surface reaction Ru(CH2CHCHCH2)* + O* ⟶ Ru(CH2CHCHCH)* + OH* on the Ru(10-15) slab; rev-vdW-DF2; r(C···H) of the scissile bond in the transition structure 1.51 Å; d(H–O) at the transition state for the incipient bond 1.30 Å; ν‡ (magnitude of the imaginary frequency, fixed slab) 1638 cm-1; net Bader charge of the adsorbate at the transition state -0.88 e; change in forward activation energy on including zero-point energy -0.13 eV